TlBaPbF5 [Ama2, #40] by DFT-r2SCAN -> E_form -2.96 eV atom⁻¹
ordered Ta0.5Nb0.5C [P6_3/mmc, #194] by DFT-r2SCAN -> volume per atom 11.2 A^3/atom
BaPb2Tm6S12 [P-6, #174] by DFT-r2SCAN -> E_form -2.07 eV atom⁻¹
ZrTiGe [I4/mmm, #139] by r2SCAN+rVV10 -> calculated density 6.47 g/cm^3, decomposition energy ΔEd (compound minus competing phases) -40 meV per atom, cohesive energy per atom 5.82 eV atom⁻¹, Fermi-level density of states 0.45 per eV per atom
Na2SrCaAs2 [P4/nmm] by r2SCAN+rVV10 -> E_form -1.03 eV atom⁻¹
Pt3Ga7 [Im-3m, #229] by DFT-r2SCAN -> volume per atom 17.0 A^3/atom
CuFe2S6 [P2_1/c, #14] by r2SCAN+rVV10 (remark: the magnetic order is undecided) -> magnetization M 0.05 μB per atom
BaSbO2I [Cmcm, #63] by DFT-HSE06 -> calculated energy band gap 3.58 eV
TbNiAl4 [Cmcm] by DFT-r2SCAN -> E_form -0.59 eV atom⁻¹
AgBaN [I4/mmm, #139] by r2SCAN+rVV10 -> calculated density 6.31 g/cm^3, decomposition energy ΔEd (compound minus competing phases) 167 meV per atom, cohesive energy per atom 3.73 eV atom⁻¹, Fermi-level density of states 0.08 per eV per atom
HfO2: monoclinic HfO2 with 1 C and 1 F added, and 3 O removed, in charge state −1, structure 676e54 by PBEsol -> energy referenced to the starting point -0.97 eV
scheelite-type AgTcO4 [I4_1/a, #88] by DD-r2SCANH with spin-orbit coupling -> DD-r2SCANH minimum direct gap minus fundamental gap 0.17 eV